Simulation summary

We ran DFT-r2SCAN on Fe6CN3 in R3 (no spin) and found that its ΔEf is 0.39 eV atom⁻¹.